Calculated properties

* a bilayer of GaSe-type GaInS2 (S-In-Ga-S from the bottom) on PtSe2 midway between AbC AccA and AbC BaaB stacking, sites lettered from the bottom, anions in capitals, strained to a common lattice: HSE06-D3(BJ) on r2SCAN+rVV10 geometries (remark: not checked against measurements; sensitive to the layer spacing, which this method didn't relax) energy relative to AbC AccA stacking 30.47 meV per unit cell
* antiparallel bilayer of GaSe-type AlSe on ZrS2 with its upper layer shifted 1/6 of the cell's long diagonal from AbC CbbC stacking, bottom-up site labels, anion sites upper case, layers lattice-matched by strain, AbC AccA located at 1/3: r2SCAN+rVV10 (remark: not checked against measurements) energy relative to AbC AccA stacking 41.17 meV per unit cell, vdW gap d_vdW (atomic plane to atomic plane) 3.506 angstrom, out-of-plane potential difference (top minus bottom, in vacuum) 129.7 mV